Calculated properties

[r2SCAN+rVV10 with PBEsol's Born charges and ε∞] rutile-type TiO₂ with 1 substitutional Y on the Ti sublattice and 1 interstitial Li per 16-formula-unit cell, lowest arrangement found, stress-free, space group P1, the ideal rutile cell's axes a ≤ b, single domain at 0 K and fixed strain (remark: this method missed its lab check; the rutile cell can't hold a distortion that may lower it; undoped rutile TiO2 comes out much too soft): lowest principal static dielectric constant = 105, middle eigenvalue of the static dielectric tensor = 128, largest principal static dielectric constant = 210
[DFT (LDA)] Sc/Nb-substituted BaZrO₃ in the perovskite structure (1 Zr-site Sc and 1 Zr-site Nb per 8 f.u.), lowest arrangement found, stress-free, space group C2/m, pseudocubic axes a ≤ b ≤ c, single domain at 0 K and fixed strain (remark: the same calculation in r2SCAN+rVV10 missed its lab check): lowest principal static dielectric constant = 52.7, middle eigenvalue of the static dielectric tensor = 55.9, largest principal static dielectric constant = 64.8
[DFT-PBEsol] perovskite SrTiO₃:Ba,Zr (1 Ba_Sr + 1 Zr_Ti per 8 f.u.), one quasi-random cell, stress-free, space group R3, pseudocubic axes a ≤ b ≤ c, single domain at 0 K and fixed strain (remark: the same calculation in r2SCAN+rVV10 missed its lab check; the cell is polar, so this may be a frozen ferroelectric's response; omits the quantum motion that keeps real SrTiO3 non-polar): lowest principal static dielectric constant = 60.5, middle eigenvalue of the static dielectric tensor = 95.1, largest principal static dielectric constant = 95.1
[DFT (LDA)] rutile TiO2 with 1 Ga for Ti and 1 Cl for O in 16 formula units, lowest arrangement found, stress-free, space group Cm, the ideal rutile cell's axes a ≤ b, single domain at 0 K and fixed strain (remark: the same calculation in r2SCAN+rVV10 missed its lab check; the rutile cell can't hold a distortion that may lower it; the cell is polar, so this may be a frozen ferroelectric's response; undoped rutile TiO2 comes out much too soft): lowest principal static dielectric constant = 65.7, middle eigenvalue of the static dielectric tensor = 137, largest principal static dielectric constant = 360
[DFT (LDA)] Zn/Ta-substituted SrZrO₃ in the perovskite structure (1 Zr-site Zn and 2 Zr-site Ta per 8 f.u.), lowest arrangement found, stress-free, space group P-1, pseudocubic axes a ≤ b ≤ c, single domain at 0 K and fixed strain (remark: the same calculation in r2SCAN+rVV10 missed its lab check): lowest principal static dielectric constant = 32.1, middle eigenvalue of the static dielectric tensor = 34.5, largest principal static dielectric constant = 45.6
[DFT-PBEsol] Ca-substituted SrZrO₃ perovskite (1 Ca replacing Zr, 1 O vacancy, 8-f.u. cell), lowest arrangement found, stress-free, space group P1, pseudocubic axes a ≤ b ≤ c, single domain at 0 K and fixed strain (remark: the same calculation in r2SCAN+rVV10 missed its lab check; a very soft mode makes the permittivity uncertain along one axis; the cell is polar, so this may be a frozen ferroelectric's response): lowest principal static dielectric constant = 31.3, middle eigenvalue of the static dielectric tensor = 36.5, largest principal static dielectric constant = 50.9
[DFT (LDA)] perovskite-type SrZrO₃ in which zinc replaces 1 of the strontium atoms in 8 formula units, stress-free, space group Pm, pseudocubic axes a ≤ b ≤ c, single domain at 0 K and fixed strain (remark: the same calculation in r2SCAN+rVV10 missed its lab check): lowest principal static dielectric constant = 26.0, middle eigenvalue of the static dielectric tensor = 29.2, largest principal static dielectric constant = 30.6
[DFT-PBEsol] Bi/Na-substituted SrHfO₃ in the perovskite structure (1 Sr-site Bi and 1 Sr-site Na per 8 f.u.), lowest arrangement found, stress-free, space group P1, pseudocubic axes a ≤ b ≤ c, single domain at 0 K and fixed strain (remark: the same calculation in r2SCAN+rVV10 missed its lab check; a very soft mode makes the permittivity uncertain along one axis; functionals give different space groups; the cell is polar, so this may be a frozen ferroelectric's response): lowest principal static dielectric constant = 36.4, middle eigenvalue of the static dielectric tensor = 40.6, largest principal static dielectric constant = 94.4
[DFT (LDA)] Bi/K co-doped perovskite BaTiO₃ (1 Bi_Ba + 1 K_Ba per 8 f.u.), lowest arrangement found, stress-free, space group P4mm, pseudocubic axes a ≤ b ≤ c, single domain at 0 K and fixed strain (remark: the same calculation in r2SCAN+rVV10 missed its lab check; a very soft mode makes the permittivity uncertain along one axis; functionals give different space groups; the cell is polar, so this may be a frozen ferroelectric's response): lowest principal static dielectric constant = 27.0, middle eigenvalue of the static dielectric tensor = 416, largest principal static dielectric constant = 416
[DFT-PBEsol] perovskite SrHfO₃ containing 2 K-for-Sr substitution(s) and 1 O vacancy among 8 formula units, lowest arrangement found, stress-free, space group Pm, pseudocubic axes a ≤ b ≤ c, single domain at 0 K and fixed strain (remark: the same calculation in r2SCAN+rVV10 missed its lab check): lowest principal static dielectric constant = 26.0, middle eigenvalue of the static dielectric tensor = 27.9, largest principal static dielectric constant = 31.3
[DFT (LDA)] rutile TiO2 with 1 Zn for Ti and 2 interstitial H in 16 formula units, lowest arrangement found, stress-free, space group P-1, the ideal rutile cell's axes a ≤ b, single domain at 0 K and fixed strain (remark: the same calculation in r2SCAN+rVV10 missed its lab check; the rutile cell can't hold a distortion that may lower it; functionals disagree over twofold along one direction; functionals disagree on whether it's polar; undoped rutile TiO2 comes out much too soft): lowest principal static dielectric constant = 86.7, middle eigenvalue of the static dielectric tensor = 113, largest principal static dielectric constant = 213
[DFT (LDA)] Na-substituted CaTiO₃ perovskite (2 Na replacing Ca, 1 O vacancy, 8-f.u. cell), lowest arrangement found, stress-free, space group P1, pseudocubic axes a ≤ b ≤ c, single domain at 0 K and fixed strain (remark: the same calculation in r2SCAN+rVV10 missed its lab check; the perovskite cell's tilts and polarity may come from its cation order; the cell is polar, so this may be a frozen ferroelectric's response; r2SCAN+rVV10 overestimates undoped CaTiO3's permittivity): lowest principal static dielectric constant = 64.5, middle eigenvalue of the static dielectric tensor = 90.6, largest principal static dielectric constant = 163
[DFT-PBEsol] 8-formula-unit perovskite BaTiO₃ cell containing 1 Al in place of Ti and 1 H on interstitial sites, lowest arrangement found, stress-free, space group P1, pseudocubic axes a ≤ b ≤ c, single domain at 0 K and fixed strain (remark: the same calculation in r2SCAN+rVV10 missed its lab check; the cell is polar, so this may be a frozen ferroelectric's response): lowest principal static dielectric constant = 34.3, middle eigenvalue of the static dielectric tensor = 56.4, largest principal static dielectric constant = 213
[r2SCAN+rVV10 with PBEsol's Born charges and ε∞] rutile-type TiO₂ with 1 Gd on the Ti sublattice and 1 F on the O sublattice per 16-formula-unit cell, lowest arrangement found, stress-free, space group Cm, the ideal rutile cell's axes a ≤ b, single domain at 0 K and fixed strain (remark: this method missed its lab check; the rutile cell can't hold a distortion that may lower it; the cell is polar, so this may be a frozen ferroelectric's response; undoped rutile TiO2 comes out much too soft): lowest principal static dielectric constant = 53.2, middle eigenvalue of the static dielectric tensor = 172, largest principal static dielectric constant = 216
[DFT (LDA)] rutile-type TiO₂ with 1 P on the Ti sublattice and 1 N on the O sublattice per 16-formula-unit cell, lowest arrangement found, stress-free, space group Cm, the ideal rutile cell's axes a ≤ b, single domain at 0 K and fixed strain (remark: the same calculation in r2SCAN+rVV10 missed its lab check; the rutile cell is partly reconstructed; the rutile cell can't hold a distortion that may lower it; the cell is polar, so this may be a frozen ferroelectric's response; undoped rutile TiO2 comes out much too soft): lowest principal static dielectric constant = 58.6, middle eigenvalue of the static dielectric tensor = 73.4, largest principal static dielectric constant = 137
[r2SCAN+rVV10 with PBEsol's Born charges and ε∞] perovskite BaTiO₃:La,N (1 La_Ba + 1 N_O per 8 f.u.), lowest arrangement found, stress-free, space group Cm, pseudocubic axes a ≤ b ≤ c, single domain at 0 K and fixed strain (remark: this method missed its lab check; the cell is polar, so this may be a frozen ferroelectric's response): lowest principal static dielectric constant = 37.6, middle eigenvalue of the static dielectric tensor = 96.1, largest principal static dielectric constant = 144
[DFT (LDA)] Bi/K co-doped perovskite SrZrO₃ (1 Bi_Sr + 1 K_Sr per 8 f.u.), lowest arrangement found, stress-free, space group Pm, pseudocubic axes a ≤ b ≤ c, single domain at 0 K and fixed strain (remark: the same calculation in r2SCAN+rVV10 missed its lab check; functionals give different space groups; the cell is polar, so this may be a frozen ferroelectric's response): lowest principal static dielectric constant = 39.7, middle eigenvalue of the static dielectric tensor = 41.2, largest principal static dielectric constant = 49.8
[r2SCAN+rVV10 with PBEsol's Born charges and ε∞] rock-salt MgO with 6 Be for Mg in 16 formula units, one quasi-random cell, stress-free, space group P1, pseudocubic axes a ≤ b ≤ c, single domain at 0 K and fixed strain (remark: this method missed its lab check; the rock-salt cell is probably only metastable; the rock-salt cell is far from its ideal form; r2SCAN+rVV10 misses the rise in permittivity seen in real (Be,Mg)O films): lowest principal static dielectric constant = 6.38, middle eigenvalue of the static dielectric tensor = 8.28, largest principal static dielectric constant = 15.6
[DFT-PBEsol] perovskite-type PbTiO₃ in which zirconium replaces 4 of the titanium atoms in 8 formula units, one quasi-random cell, stress-free, space group Cc, pseudocubic axes a ≤ b ≤ c, single domain at 0 K and fixed strain (remark: the same calculation in r2SCAN+rVV10 missed its lab check; the cell is polar, so this may be a frozen ferroelectric's response): lowest principal static dielectric constant = 39.2, middle eigenvalue of the static dielectric tensor = 105, largest principal static dielectric constant = 152